According to r2SCAN meta-GGA, Ba3TaNbCrO9 (P3m1) has an atomic volume of 13.3 Å^3/atom.